First-principles data

HISS predicts that an O vacancy with added N near the interface of SiO2 on Si3N4 (d_int = 0.2 Å (in a-Si₃N₄, from interface #1)) (remark: one site in one model; one charge is only metastable; the glass itself may hold the carrier; the same calculation in HSE06 missed its lab check) has a transition level above valence band of amorphous Si3N4 (+1/0) of -0.04 eV.